Calculated properties

When monoclinic Mn2Ge3O8 (C2/m) is calculated with r2SCAN+U, the principal component of the electric field gradient at the manganese site is -2.84 ×10²¹ V/m², the EFG asymmetry (Mn) is 0.07, the magnitude of C_Q(Mn) is 22.7 MHz and the highest Mn NQR frequency is 6.80 MHz.
We ran r²SCAN on SrIn3Al (I4mm) and found that its ε_2 at 0.5 eV excluding the intraband (Drude) term is 50, its ε_2 at 0.75 eV excluding the intraband (Drude) term is 20, its ε_2 at 1 eV excluding the intraband (Drude) term is 16, its ε_2 at 1.25 eV excluding the intraband (Drude) term is 24, its ε_2 at 1.5 eV excluding the intraband (Drude) term is 32 and its ε_2 at 2 eV excluding the intraband (Drude) term is 28.